Compound	Symmetry	Theory	Remark	Result
Ba₃Ir₂O₉Sc	P3̄m1, #164	r2SCAN	-	E_form -2.4 eV per atom
As₂O₆Rb₂Sr	C2/m, #12	r2SCAN	-	ΔE_hull 35 meV/atom; E_coh 4.38 eV per atom; density 4.12 g cm⁻³
C₄H₂BrIN₂	Pnma, #62	r2SCAN+rVV10	-	electron density-of-states effective mass 5.1 m₀; effective density of states for electrons at T = 300 K 2.9e+20 per cm³; spacing of the two lowest CBs 0.00 eV; valence-band hole effective mass 1.2 m₀; valence-band density-of-states effective mass 1.7 m₀; effective density of states at the valence band edge at 300 K 5.6e+19 per cm³
EuNaPd₂Sn₄	Amm2, #38	r2SCAN	-	atomic volume 23 Å3/atom
Ba3Al2	Cmmm	r2SCAN	-	atomic volume 44 Å3/atom
Ti3TaCo4	R-3m	r2SCAN	metallic, and in good metals electrons carry most of the heat	B/G 2.19; longitudinal sound velocity 5.77 km s⁻¹; transverse wave speed c_T 3.08 km s⁻¹; average sound velocity 3.44 km s⁻¹; Debye characteristic temperature 428 K; glass limit of κ_lat 1.2 W/m-K
AlCa₅Mg₄	P4/mmm, #123	r2SCAN	-	minimum calcium–aluminum bond distance d_min 3.27 Å; minimum calcium–magnesium bond distance d_min 3.41 Å
Ag₆Ga	R3̄m, #166	r2SCAN	-	nearest-neighbour Ag–Ag distance 2.77 Å; minimum silver–gallium bond distance d_min 2.77 Å
Np₃O₉Rb	Pm, #6	r2SCAN	-	minimum neptunium–oxygen bond distance d_min 1.90 Å; minimum rubidium–oxygen bond distance d_min 3.09 Å
Ba2Pd6PtSb	C2/m	r2SCAN	-	ε″ (interband, 0.5 eV) 51; ε″ (interband, 0.75 eV) 36; ε″ (interband, 1 eV) 24; ε″ (interband, 1.25 eV) 23; ε″ (interband, 1.5 eV) 21; ε″ (interband, 2 eV) 19
CrF₅V	C2/c, #15	r2SCAN+U	-	mean combined spin moment of each Cr atom and the polarization it induces 4 μB; mean combined spin moment of each V atom and the polarization it induces 2 μB
Ca₅Co₄Fe₄O₂₄Sr₃	P1, #1	r2SCAN+U	-	E_form -2.0 eV per atom